DFT results

Within GFN1-xTB (tight binding), Ti4NbC4 (I4/m, No. 87) is found to have a K0 of 233 GPa.
Within DFT-PBEsol, CaS3 (calcium trisulfide) (P-42_1m, No. 113) is found to have an electron band mass of 0.51 m0.
Within DFT-PBEsol, L12 PtNi3 (Pm-3m) (+1% biaxial strain in the (110) plane) is found to have a DOS within ~0.2 eV of EF of 1.619 states/eV per atom, a ⟨vF⟩ of 2.548 10⁵ m/s, a degree of spin polarisation around EF of -63.83 %, a max. atomic spin moment ms of 0.722 μB, a ΔE vs. the undeformed cell of 3.175 meV per atom and an average in-plane normal stress (+ tensile, − compressive) of 4.324 GPa.
Within r²SCAN+rVV10, TiTe2 (titanium ditelluride) (P6_3/mmc, No. 194) is found to have a ΔEf of -0.73 eV per atom. Experimentally, TiTe2 (P-3m1) has a formation enthalpy of -50.9 kcal/mol.
zinc-blende BeSe (F-43m) was studied in AFQMC, where its K0 equals 82 GPa. Experimentally, BeSe (F-43m) has a bulk modulus of 92 GPa (zincblende).
ZnHfN2 (P3m1, No. 156) (+1.5% uniaxial strain along [0001]) was studied in DFT-PBEsol, where its volume equals 12.0 Å^3/atom.
Ti2CuPd5 (I4/mmm, No. 139) (-3.6% biaxial strain in the (001) plane) was studied in DFT (LDA), where its net magnetic moment μ equals 0.08 Bohr magnetons per atom.
Within DFT-PBEsol, PdNi2Al (P4/mmm, No. 123) (-1.5% uniaxial strain along [001], other dimensions held) is found to have a net magnetic moment μ of 0.15 Bohr magnetons per atom.